Calculated properties

Calculations on Sr₂N(112̄0) [No. 166] (3.8 Å thick film) with PBEsol (remark: doubtful) yield a density of states within about 0.2 eV of the Fermi energy of 0.383 states/eV per atom.
With PBE+D3(BJ), we obtain for HfNbS₄ [No. 10] a density of states within about 0.2 eV of the Fermi energy of 0.391 states/eV per atom.
With RPBE, we obtain for ordered Hf₀.₅Ti₀.₅Si(0 1 0) [No. 26] (15.3 Å thick film) a density of states within about 0.2 eV of the Fermi energy of 0.603 states/eV per atom.
Calculations on a thin film exposing the (110) face of GaCo (~12 Å thick, outermost Ga replaced by Hf) with LDA yield a density of states within about 0.2 eV of the Fermi energy of 0.643 states/eV per atom and a largest single-site spin moment (m_max) of 0.000 μ_B.
With AM05, we obtain for Ru₂Ni(112̄0) [No. 164] (5.3 Å thick film) a density of states within about 0.2 eV of the Fermi energy of 1.477 states/eV per atom.
With LDA, we obtain for beta-Sn(1 0 0) (14.5 Å thick film) a density of states within about 0.2 eV of the Fermi energy of 0.537 states/eV per atom.
With PBEsol, we obtain for PtCu₂(1 0 0) [No. 12] (11.9 Å thick film) a density of states within about 0.2 eV of the Fermi energy of 0.512 states/eV per atom.
Calculations on the (110) surface of L10 NiZn [P4/mmm] (7.7 Å film) with PBE yield a density of states within about 0.2 eV of the Fermi energy of 0.473 states/eV per atom.
Calculations on EuSrO₂(1 1 0) [No. 123] (10.3 Å thick film) with r²SCAN yield a density of states within about 0.2 eV of the Fermi energy of 0.429 states/eV per atom, a spin polarization ratio near the Fermi energy of 98.43 % and a largest single-site spin moment (m_max) of 6.646 μ_B.
Calculations on a thin film exposing the (100) face of TaW (~11 Å thick, outermost W replaced by Al) with rev-vdW-DF2 yield a density of states within about 0.2 eV of the Fermi energy of 0.672 states/eV per atom.
Calculations on FeMn(1 1 0) [No. 221] (5.9 Å thick film) with r²SCAN (remark: doubtful: the cells may differ in a second way, such as a distortion that only some of them made, so their differences needn't come from the stated change) yield a density of states within about 0.2 eV of the Fermi energy of 0.918 states/eV per atom.
Calculations on the (11-20) surface of Ti4InC2Sb [P-6m2] (8.0 Å film) with PBE yield a density of states within about 0.2 eV of the Fermi energy of 0.647 states/eV per atom.
With LDA, we obtain for NiTeSe(112̄0) [No. 156] (7.4 Å thick film) a density of states within about 0.2 eV of the Fermi energy of 0.653 states/eV per atom.
With PBE, we obtain for PtAgCu₃(112̄0) [No. 160] (6.8 Å thick film) (remark: doubtful) a density of states within about 0.2 eV of the Fermi energy of 0.478 states/eV per atom.
Calculations on rutile MoO₂(0 0 1) (6.7 Å thick film) with r²SCAN+rVV10 yield a density of states within about 0.2 eV of the Fermi energy of 0.204 states/eV per atom.
Calculations on MnFeGaBi(1 0 0) [No. 31] (4.1 Å thick film) with PBEsol yield a density of states within about 0.2 eV of the Fermi energy of 1.010 states/eV per atom, a spin polarization ratio near the Fermi energy of -5.92 % and a largest single-site spin moment (m_max) of 3.443 μ_B.